RPBE run on F diffusion along the Σ17 (530)[001] symmetric tilt grain boundary in bcc Mo (remark: the same calculation in r2SCAN missed its lab check) finished: E_seg relative to the most stable bulk Mo site (negative = bound) = -2.14 eV